[harmonic transition-state theory on rev-vdW-DF2] dissociation of adsorbed RhH(CO)4 into adsorbed Rh(CO)4 and H on CO-precovered Rh(111) (7.9 CO per nm²), supercell area of 1.01 nm² (remark: this method missed its lab check on clean surfaces' barriers; a bond is so stretched that an adsorbate may be little more than its pieces; a ligand is bound by another atom than usual; a pose with a barely broken bond is lower; an adsorbed state may be short-lived; only an estimate, as no saddle converged; may be too fast, as any rise to the separated fragments isn't counted): base-10 logarithm of the forward reaction rate constant in s⁻¹ at 200 °C = 12.6, base-10 logarithm of the forward reaction rate constant in s⁻¹ at 300 °C = 12.9, base-10 logarithm of the forward reaction rate constant in s⁻¹ at 400 °C = 13.0
[harmonic transition-state theory on r2SCAN+rVV10//rev-vdW-DF2] dissociation of adsorbed HCOOH into adsorbed HCOO and H on CH2CHCH2-precovered Ir(111) (2.9 CH2CHCH2 per nm²), supercell area of 1.03 nm² (remark: the same calculation in rev-vdW-DF2 missed its lab check on clean surfaces' barriers): base-10 logarithm of the forward reaction rate constant in s⁻¹ at 200 °C = 12.5, base-10 logarithm of the forward reaction rate constant in s⁻¹ at 300 °C = 12.6, base-10 logarithm of the forward reaction rate constant in s⁻¹ at 400 °C = 12.6, log10 of the reverse rate constant in s⁻¹ at 300 °C, per site at unit coverages = 4.8
[harmonic transition-state theory on rev-vdW-DF2] Mo(C6H6)(CO)3* + O* → Mo(C6H6)(CO)2* + CO2* on Mo(110) predosed to 9.1 O per nm², supercell area of 1.75 nm² (remark: this method missed its lab check on clean surfaces' barriers; the barrier may be far too high, as the path may not begin at the reactant's lowest pose; may be too fast, as any rise to the separated fragments isn't counted): log10 of the forward rate constant in s⁻¹ at 200 °C, per site at unit coverages = -34.8, log10 of the forward rate constant in s⁻¹ at 300 °C, per site at unit coverages = -26.5, log10 of the forward rate constant in s⁻¹ at 400 °C, per site at unit coverages = -20.6
[harmonic transition-state theory on optB88-vdW//rev-vdW-DF2] reaction RuCp2* → Ru(Cp)* + (Cp)* on Al-terminated RuAl(100) precovered with 14.9 Al per nm², supercell area of 1.61 nm² (remark: the same calculation in rev-vdW-DF2 missed its lab check on clean surfaces' barriers; the layer is metastable; DFT didn't follow the whole path; may be too fast, as any rise to the separated fragments isn't counted): base-10 logarithm of the forward reaction rate constant in s⁻¹ at 200 °C = 11.9, base-10 logarithm of the forward reaction rate constant in s⁻¹ at 300 °C = 12.1, base-10 logarithm of the forward reaction rate constant in s⁻¹ at 400 °C = 12.2, log10 of the fraction of gas-phase collisions with the surface that lead to reaction at 300 °C = 0.0
[harmonic transition-state theory on optB88-vdW//rev-vdW-DF2] SiH2Cl2(ads) → SiH2Cl(ads) + Cl(ads) on Si-terminated CoSi2(111), iPr-amd-precovered at 1.3 nm⁻², 1.49 nm² cell, iPr-amd: N,N'-diisopropylacetamidinate (remark: the same calculation in rev-vdW-DF2 missed its lab check on clean surfaces' barriers): base-10 logarithm of the forward reaction rate constant in s⁻¹ at 200 °C = 1.7, base-10 logarithm of the forward reaction rate constant in s⁻¹ at 300 °C = 3.5, base-10 logarithm of the forward reaction rate constant in s⁻¹ at 400 °C = 4.7, log10 of the reverse rate constant in s⁻¹ at 300 °C, per site at unit coverages = -2.2, log10(s_r) at 300 °C, with s_r the reactive sticking coefficient without blocking by the layer = -8.1
[harmonic transition-state theory on optB88-vdW//rev-vdW-DF2] the reaction Ru(cymene)(chd)* + O* → Ru(cyclo[C(CH(CH3)2)CHCHC(CH2)CHCH])(chd)* + OH* on Ru(0001) precovered with 7.5 O per nm², 1.59 nm² cell, chd: 1,3-cyclohexadiene, cymene: p-cymene (remark: the same calculation in rev-vdW-DF2 missed its lab check on clean surfaces' barriers; includes a transfer of charge that depends on the cell, and is probably overstated; may be too fast, as any rise to the separated fragments isn't counted): log10 of the forward rate constant in s⁻¹ at 200 °C, per site at unit coverages = -3.1, log10 of the forward rate constant in s⁻¹ at 300 °C, per site at unit coverages = -0.4, log10 of the forward rate constant in s⁻¹ at 400 °C, per site at unit coverages = 1.5
[harmonic transition-state theory on optB88-vdW//rev-vdW-DF2] the reaction Si3H8* + Br* → SiH3SiH2SiH2* + HBr* on Si-terminated tetragonal WSi2(112) precovered with 6.4 Br per nm², 1.24 nm² cell (remark: the same calculation in rev-vdW-DF2 missed its lab check on clean surfaces' barriers; the surface itself rearranges; the layer rearranges into a higher form than its reference, and a lower one may exist; the layer has a lower arrangement that the search missed; the barrier may be too high, as the path starts above the reactants' lowest state): log10 of the forward rate constant in s⁻¹ at 200 °C, per site at unit coverages = -12.9, log10 of the forward rate constant in s⁻¹ at 300 °C, per site at unit coverages = -8.7, log10 of the forward rate constant in s⁻¹ at 400 °C, per site at unit coverages = -5.7
[harmonic transition-state theory on r2SCAN+rVV10//rev-vdW-DF2] *SiH3SiH decomposition to *SiH3 + *SiH over the Ni/Si-terminated (010) facet of NiSi (lattice constants b < a < c) (remark: the same calculation in rev-vdW-DF2 missed its lab check on barriers; the saddle has no imaginary mode on a rigid slab; the saddle is mainly another motion than the bond's breaking): base-10 logarithm of the forward reaction rate constant in s⁻¹ at 200 °C = 7.1, base-10 logarithm of the forward reaction rate constant in s⁻¹ at 300 °C = 8.1, base-10 logarithm of the forward reaction rate constant in s⁻¹ at 400 °C = 8.9
[harmonic transition-state theory on RPBE//rev-vdW-DF2] surface reaction OC(O)CC(O)O_ads → CC(O)O_ads + CO2_ads over Pt(111): base-10 logarithm of the forward reaction rate constant in s⁻¹ at 200 °C = 6.4, base-10 logarithm of the forward reaction rate constant in s⁻¹ at 300 °C = 7.7, base-10 logarithm of the forward reaction rate constant in s⁻¹ at 400 °C = 8.6, log10 of the reverse rate constant in s⁻¹ at 300 °C, per site at unit coverages = -7.1
[harmonic transition-state theory on RPBE//rev-vdW-DF2] elementary step cyclo[CH(CH3)CH2CH2CH2CH2]* → cyclo[C(CH3)CH2CH2CH2CH2]* + H* on the Hf/N-terminated HfN(100) surface (remark: the reactant is unbound in this method, so this means little): base-10 logarithm of the forward reaction rate constant in s⁻¹ at 200 °C = -7.5, base-10 logarithm of the forward reaction rate constant in s⁻¹ at 300 °C = -4.1, base-10 logarithm of the forward reaction rate constant in s⁻¹ at 400 °C = -1.8
[harmonic transition-state theory on r2SCAN+rVV10//rev-vdW-DF2] reaction TiCpCl3* + SiI3* → TiCpCl2* + SiClI3* on Si-terminated C49-TiSi2(021) (axes a < c < b) (remark: the same calculation in rev-vdW-DF2 missed its lab check on barriers; an adsorbed state has a lower form, perhaps behind a barrier; the surface itself rearranges; an adsorbate has partly split; only an estimate, as no saddle converged; further bonds break past the saddle): log10 of the forward rate constant in s⁻¹ at 200 °C, per site at unit coverages = 4.3, log10 of the forward rate constant in s⁻¹ at 300 °C, per site at unit coverages = 5.6, log10 of the forward rate constant in s⁻¹ at 400 °C, per site at unit coverages = 6.6
[harmonic transition-state theory on RPBE//rev-vdW-DF2] the reaction CH3CCH* → CH3CC* + H* on Al-terminated NiAl(100): base-10 logarithm of the forward reaction rate constant in s⁻¹ at 200 °C = -0.5, base-10 logarithm of the forward reaction rate constant in s⁻¹ at 300 °C = 1.9, base-10 logarithm of the forward reaction rate constant in s⁻¹ at 400 °C = 3.6, log10 of the reverse rate constant in s⁻¹ at 300 °C, per site at unit coverages = 5.1, log10 of the fraction of gas-phase collisions with the surface that lead to reaction at 300 °C = 0.0
[harmonic transition-state theory on RPBE//rev-vdW-DF2] reaction Al(N(CH3)2)(CH3O)* → Al(N(CH3)2)* + CH3O* on Al-terminated D023-ZrAl3(110): base-10 logarithm of the forward reaction rate constant in s⁻¹ at 200 °C = 5.3, base-10 logarithm of the forward reaction rate constant in s⁻¹ at 300 °C = 6.7, base-10 logarithm of the forward reaction rate constant in s⁻¹ at 400 °C = 7.7, log10 of the reverse rate constant in s⁻¹ at 300 °C, per site at unit coverages = 8.3
[harmonic transition-state theory on RPBE//rev-vdW-DF2] reaction HCl* + O* → OH* + Cl* on Al/Cu-terminated θ-CuAl2(101): log10 of the forward rate constant in s⁻¹ at 200 °C, per site at unit coverages = 9.8, log10 of the forward rate constant in s⁻¹ at 300 °C, per site at unit coverages = 10.0, log10 of the forward rate constant in s⁻¹ at 400 °C, per site at unit coverages = 10.2, log10 of the reverse rate constant in s⁻¹ at 300 °C, per site at unit coverages = 2.1
[harmonic transition-state theory on RPBE//rev-vdW-DF2] loss of one H atom from adsorbed PH3 to the surface, forming PH2* and H*, on Al-terminated Ni2Al3(10-11): base-10 logarithm of the forward reaction rate constant in s⁻¹ at 200 °C = 9.1, base-10 logarithm of the forward reaction rate constant in s⁻¹ at 300 °C = 9.6, base-10 logarithm of the forward reaction rate constant in s⁻¹ at 400 °C = 10.0, log10 of the reverse rate constant in s⁻¹ at 300 °C, per site at unit coverages = 0.4, log10 of the fraction of gas-phase collisions with the surface that lead to reaction at 300 °C = -2.9
[harmonic transition-state theory on rev-vdW-DF2] HfSi(210) surface reaction SiI2N(CH3)2* → SiIN(CH3)2* + I* (Si-terminated slab, cell edges b < c < a) (remark: this method missed its lab check on barriers; no saddle, as the path falls straight to the products): base-10 logarithm of the forward reaction rate constant in s⁻¹ at 200 °C = 11.5, base-10 logarithm of the forward reaction rate constant in s⁻¹ at 300 °C = 11.7, base-10 logarithm of the forward reaction rate constant in s⁻¹ at 400 °C = 11.8, log10 of the reverse rate constant in s⁻¹ at 300 °C, per site at unit coverages = 9.1
[harmonic transition-state theory on optB88-vdW//rev-vdW-DF2] cyclo[CH(SiI2)CHCHCHCH]* → (Cp)* + SiI2* on the Mo/Si-terminated tetragonal MoSi2(110) surface (remark: the same calculation in rev-vdW-DF2 missed its lab check on barriers): base-10 logarithm of the forward reaction rate constant in s⁻¹ at 200 °C = 4.7, base-10 logarithm of the forward reaction rate constant in s⁻¹ at 300 °C = 6.3, base-10 logarithm of the forward reaction rate constant in s⁻¹ at 400 °C = 7.5, log10 of the reverse rate constant in s⁻¹ at 300 °C, per site at unit coverages = 8.7
[harmonic transition-state theory on r2SCAN+rVV10//rev-vdW-DF2] loss of one I atom from adsorbed SiCl3I to the surface, forming SiCl3* and I*, on Si-terminated Mo5Si3(110) (remark: the same calculation in rev-vdW-DF2 missed its lab check on barriers): base-10 logarithm of the forward reaction rate constant in s⁻¹ at 200 °C = 9.1, base-10 logarithm of the forward reaction rate constant in s⁻¹ at 300 °C = 9.7, base-10 logarithm of the forward reaction rate constant in s⁻¹ at 400 °C = 10.2, log10 of the reverse rate constant in s⁻¹ at 300 °C, per site at unit coverages = -6.2, log10 of the fraction of gas-phase collisions with the surface that lead to reaction at 300 °C = -1.6
[harmonic transition-state theory on r2SCAN+rVV10//rev-vdW-DF2] decomposition Al(C2H5)3* → Al(C2H5)2* + C2H5* on CuAl(001) in its η2 phase (Al/Cu-terminated, axes b < c < a) (remark: the same calculation in rev-vdW-DF2 missed its lab check on barriers; the saddle has no imaginary mode on a rigid slab): base-10 logarithm of the forward reaction rate constant in s⁻¹ at 200 °C = 11.6, base-10 logarithm of the forward reaction rate constant in s⁻¹ at 300 °C = 11.7, base-10 logarithm of the forward reaction rate constant in s⁻¹ at 400 °C = 11.8, log10 of the reverse rate constant in s⁻¹ at 300 °C, per site at unit coverages = 9.0, log10 of the fraction of gas-phase collisions with the surface that lead to reaction at 300 °C = 0.0